DFT results

Formula, Symmetry, System, Functional, Remark, Result
Mo, Im-3m, "Ru on Mo's site at the ⟨100⟩ edge dislocation, Burgers vector ⟨100⟩, line along ⟨011⟩, glide plane (011), one defect per 8.9 Å of line", PBEsol, -, dNN(Ru) at the dislocation core 2.52 angstrom; net charge of Ru at the dislocation core from Löwdin population analysis 0.11 e; distance from the dislocation core center to the most stable site 1.7 angstrom; excess Voronoi volume of its most stable site in the clean dislocation core -6.2 %
an extra Ru atom in amorphous MgAl2O4, -, "charge -1, mean over cells' lowest sites", r²SCAN, this method missed its lab check; a learned potential made the glass, minimum interatomic distance to Ru 2.12 angstrom